First-principles data

r2SCAN molecular dynamics gives the recoil ejection of Ge from the surface of bare Ge(111), with adatoms and rest atoms (2×2) (kick along the outward normal to the Ge atom, which has 3 Ge-Ge bonds to the surface and lies 0.73 Å below the highest atom, 1.66 nm² cell at 0 K) (remark: not checked against measurements) an estimated outward translational energy of the desorbed Ge atom after a recoil of 6.187 eV of 0.29 eV and an estimated outward translational energy of the desorbed Ge atom after a recoil of 7.794 eV of 2.00 eV.